First-principles data

Within LDA, TaNb2P3 [Cm] (remark: doubtful: it includes the strain energy of another functional's geometry) is found to have an E_form of -1.1 eV/atom.
HInO2 [Pmn21] (-1.5% uniaxial strain along [001]) was studied in PBEsol, where its largest O–ligand distance in the first coordination shell equals 1.399 Å and its average Poisson strain equals 0.475 %.